Calculated properties

[r2SCAN] AsS2SeTl3 in Cm (remark: doubtful: the cell and its end members may not have kept one structure): energy of mixing from Tl3AsSe3 and Tl3AsS3 in the R3m structure = 1.928 meV/atom